Calculated properties

| Crystal | Space group | System | Functional | Remark | Result | measured |
|---|---|---|---|---|---|---|
| Mn2N | P-31m | spins up-up-down | r2SCAN | - | mean density of states in a window of roughly ±0.2 eV centred on E_F 0.531 states/eV per atom; spin polarisation near the Fermi level 6.78 %; maximum local spin moment 2.971 μ_B | Mn2N (orthorhombic, Pbcn): ordered moment = 1.6 μB (for Mn, 120 K) |
| LiTiSe2 | R-3m | - | PBEsol+DMFT | - | long-time d-shell moment in the paramagnet (maximum over sites) 0.499 μ_B; instantaneous d-shell moment (maximum over sites) 1.549 μ_B; quasiparticle mass enhancement 1.573 | - |
| Sn3Si13 | R3m | - | HSE06 | - | theoretical bandgap 0.52 eV | - |
| Ti5Fe3 | Cmmm, #65 | - | r2SCAN | - | theoretical bandgap 0.00 eV | - |
| RuNi3SiGe | P-6m2, #187 | - | r2SCAN | - | average volume per atom 11.9 Å³ per atom | - |
| RbKC2O2 | Cmcm, #63 | uniaxial [010] strain of +3%, laterally clamped | PBEsol | doubtful | hole eff. mass (directional harmonic avg.) 2.631 m₀ | - |
| Sb2SSe2 | P-3m1, #164 | - | r2SCAN+rVV10 | - | average volume per atom 26.6 Å³ per atom | - |
| CoNi7B4 | Amm2, #38 | uniaxial [001] strain of +2%, laterally clamped | SevenNet-0 (machine-learned potential) | - | elastic strain energy 4.096 meV/atom; σ (uniaxial, tension positive) 7.274 GPa | - |
| Mg4SSe2Te | Ama2, #40 | - | N12 | - | Poisson's ratio (Voigt–Reuss–Hill average) 0.340; isotropic aggregate V_P 4.582 km/s; isotropic aggregate V_S 2.257 km/s; Debye characteristic temperature from elastic data 253.6 K | - |
| PdNb2Se6 | C2/m, #12 | - | rev-vdW-DF2 | - | mean density of states in a window of roughly ±0.2 eV centred on E_F 0.541 states/eV per atom | - |
| MgZnPbTiO6 | R3, #146 | - | PBEsol | - | average volume per atom 11.2 Å³ per atom | - |
| Al2AgCu4 | R3m, #160 | - | r2SCAN | - | mean density of states in a window of roughly ±0.2 eV centred on E_F 0.257 states/eV per atom | - |